DFT results

Q: What does DFT-r2SCAN give for Pd3LiSr3 (Cmcm)?
A: The longest Sr bond length in the first coordination shell is 3.916 Å.

Task: estimate the HISS result for AgGaS2 (silver thiogallate) (R-3m).
Answer: calculated energy gap 2.13 eV
In the lab, AgGaS2 (I-42d) shows a band gap of 2.73 eV.

Q: What does DFT-r2SCAN give for Ag3ZrS4 (P-43m)?
A: The a is 6.097 Å, the volumetric mass density is 3.979 g/cm3 and the avg. NN distance rNN is 2.476 Å.

Task: estimate the SevenNet-l3i5 (machine-learned potential) result for FeTa4P (P4/mcc) (-2.4% biaxial strain in the (001) plane).
Answer: average volume per atom 15.8 Å3/atom

Task: estimate the SOGGA result for ordered SrSi0.5Ge0.5H6 (R-3m) (+1.2% biaxial strain in the (0001) plane).
Answer: strain energy 0.671 meV/atom and ⟨σ∥⟩ (tension positive) 1.168 GPa

Q: What does MACE-MPA-0 (machine-learned potential) give for Nb4Ta3C2N5 (R3m)?
A: The formation energy is -0.87 eV atom⁻¹.

Q: What does DFT-PBEsol give for H8Ni3P2O12 (P21/c)?
A: The Debye temperature derived from elastic moduli is 591.4 K.

Q: What does SevenNet-l3i5 (machine-learned potential) give for InSbSeTe2 (C2)?
A: The formation energy is -0.19 eV atom⁻¹.

Task: estimate the AM05 result for AgInS2 (silver indium sulfide) (Amm2) (remark: doubtful: it includes the strain energy of another functional's geometry).
Answer: energy relative to the ordered Pmn21 structure 15.99 meV/atom

Task: estimate the HISS result for MoZnN2 (P-3m1).
Answer: DOS near EF (about ±0.4 eV) 0.242 states/eV per atom

Q: What does DFT-r2SCAN give for PdCo2Si2 (P4/mbm) (-1.2% biaxial strain in the (100) plane)?
A: The average volume per atom is 11.4 Å3/atom.

Task: estimate the MACE-MPA-0 (machine-learned potential) result for CdHf4C2As (P-6m2).
Answer: formation energy -0.80 eV atom⁻¹

Q: What does DFT-PBEsol give for CoV4Nb (F-43m) (remark: without LO-TO splitting)?
A: The ω_max(Γ) is 413 cm-1.

Q: What does DFT-PBEsol give for InNiMg5 (P4/mmm) (-0.75% biaxial strain in the (001) plane)?
A: The DOS near EF (about ±0.2 eV) is 0.399 states/eV per atom and the ⟨σ∥⟩ (tension positive) is -0.301 GPa.

Task: estimate the DFT-PBEsol result for AgBC4PN3 (R3m) (-2.4% uniaxial strain along [11-20]).
Answer: average volume per atom 19.8 Å3/atom

Task: estimate the DFT-HSE06 result for ZrSc4S (C2/c).
Answer: calculated energy gap 0.00 eV